DFT results

orthorhombic disilicon dinitride oxide (Cmc2$_{1}$, no. 36), N-C pair (NO–CN), charge +1, spin 1/2, about C1 symmetry, nucleus: Si with 1 O at 1.62 Å and 3 N at 1.72 to 1.76 Å, 5.57 Å from the atom with the most spin | DD-PBE0 on HSE06 geometries (remark: the isotropic part lacks core polarization) | isotropic HFCC of ²⁹Si: -7.57 MHz | axial component b of the ²⁹Si hyperfine tensor (A∥ = a + 2b): -0.87 MHz